Compound	Method	P-N distance (centre to ligand) [Å]	Intrinsic atomic orbital charge on the central P [e]	Bader charge on the central P [e]
gaseous P(NiPr2)3	PBE0-D3(BJ)	1.710	0.88	2.14